O6ReW (#123), -3.6% equibiaxial strain in (001), other strain components zero by GGA-PBE => mean nearest-neighbour (NN) spacing 1.842 Å, maximum distance from O to its first-shell neighbors 1.927 Å
Mo4S3O5, sheet by GGA-PBEsol => mean nearest-neighbour (NN) spacing 2.103 Å, vertical height h between the lowest and highest atoms 3.362 Å, a-axis lattice constant 5.834 Å, b 10.04 Å, average Mo-site bond length (first coordination sphere) 2.036 Å
Al3GaO12Zn6 (#8), +2% equibiaxial strain in (001), other strain components zero by r²SCAN => mean nearest-neighbour (NN) spacing 1.950 Å, shortest Al–neighbor distance in the first coordination shell 1.775 Å, maximum distance from Al to its first-shell neighbors 2.062 Å
AlMnNiSn (#216), with the lattice vectors of MnNiGaSn by GGA-PBE => mean nearest-neighbour (NN) spacing 2.761 Å, mean bond length between the Al site and its 8 nearest neighbours 2.761 Å
Co3Cu3Sn2 (R3m), on the lattice of Co3Au3Sn2 by DFT-LDA => mean nearest-neighbour (NN) spacing 2.499 Å, average Cu-site bond length (first coordination sphere) 2.715 Å
Heusler Ru2SnTi (#225), with the lattice vectors of Ru2FeSn by GGA-PBEsol => mean nearest-neighbour (NN) spacing 2.662 Å, mean bond length between the Ti site and its 8 nearest neighbours 2.662 Å
AlAsO4 (#152), with the lattice vectors of GaAsO4 by GGA-PBEsol => mean nearest-neighbour (NN) spacing 1.715 Å, mean bond length between the Al site and its 4 nearest neighbours 1.763 Å
Hf3ZrO8 (I-42m), on the lattice of Hf3TiO8 by GGA-PBEsol => mean nearest-neighbour (NN) spacing 2.050 Å, mean bond length between the Zr site and its 4 nearest neighbours 2.066 Å
InGa6As7 (R3m), +1.6% biaxial strain in the (11-20) plane, other dimensions held by GGA-PBEsol => mean nearest-neighbour (NN) spacing 2.491 Å, shortest As–neighbor distance in the first coordination shell 2.473 Å, maximum distance from As to its first-shell neighbors 2.662 Å
K2Te3 (#62), +1.2% [010]/[001] shear strain by GGA-PBEsol => mean nearest-neighbour (NN) spacing 3.098 Å, shortest K–neighbor distance in the first coordination shell 3.465 Å, maximum distance from K to its first-shell neighbors 3.912 Å
Ga3AlN4 (Cm), on the lattice of In3AlN4 by r²SCAN => mean nearest-neighbour (NN) spacing 2.074 Å, mean bond length between the Ga site and its 4 nearest neighbours 2.112 Å
Ti3CN2 (I4/mmm), on the lattice of Hf3CN2 by GGA-PBEsol => mean nearest-neighbour (NN) spacing 2.200 Å, mean bond length between the Ti site and its 6 nearest neighbours 2.266 Å
ordered Ge0.75Si0.25 (#156), +4.5% [0001]/[11-20] shear strain by GGA-PBEsol => mean nearest-neighbour (NN) spacing 2.416 Å, shortest Si–neighbor distance in the first coordination shell 2.408 Å, maximum distance from Si to its first-shell neighbors 2.430 Å
O3-NaRhO2 (R-3m), +1.5% biaxial strain in the (0001) plane, other dimensions held by GGA-PBEsol => mean nearest-neighbour (NN) spacing 2.156 Å, shortest Na–neighbor distance in the first coordination shell 2.407 Å, maximum distance from Na to its first-shell neighbors 2.407 Å
SiGa (I-4m2), on the lattice of SiSn by r²SCAN => mean nearest-neighbour (NN) spacing 2.767 Å, mean bond length between the Ga site and its 6 nearest neighbours 2.859 Å
HfS2Se2V, 2D slab, strained +1.5% along both in-plane axes by GGA-PBE => mean nearest-neighbour (NN) spacing 2.493 Å, vertical height h between the lowest and highest atoms 3.272 Å, shortest V–neighbor distance in the first coordination shell 2.423 Å